{"compound": "zircon-type hafnium orthosilicate", "system": "silicon–vacancy complex (Si_Hf–V_O), charge +1, spin 1/2, about Cs symmetry, nucleus: Hf with 8 O at 2.10 to 2.28 Å, 3.65 Å from the atom with the most spin", "method": "DD-PBE0 on HSE06 geometries", "remark": "this charge is never the stable one", "atomic spin population (Voronoi partitioning) [electrons]": 0.011}
{"compound": "Si2N2O", "space_group": "Cmc21", "system": "Cr on Si's site, charge 0, spin 1, about C1 symmetry, nucleus: Si with 1 O at 1.62 Å and 3 N at 1.71 to 1.73 Å, 2.98 Å from the atom with the most spin, mean of 3 alike", "method": "DD-PBE0 on HSE06 geometries", "atomic spin population (Voronoi partitioning) [electrons]": 0.007}
{"compound": "alpha-aluminum oxide", "space_group": "R-3c, rhombohedral", "system": "technetium incorporated on the aluminum sublattice, charge +3, spin 1/2, about C1 symmetry, nucleus: Al with 6 O at 1.84 to 1.95 Å, 3.35 Å from the atom with the most spin", "method": "PBEsol on HSE06 geometries", "atomic spin population (Voronoi partitioning) [electrons]": 0.005}
{"compound": "3C-SiC", "space_group": "F-43m", "system": "Co on Si's site, 3C polytype, charge 0, spin 1/2, about Cs symmetry, nucleus: Si with 4 C at 1.86 to 1.89 Å, 3.13 Å from the atom with the most spin", "method": "DD-PBE0 on HSE06 geometries", "atomic spin population (Voronoi partitioning) [electrons]": 0.015}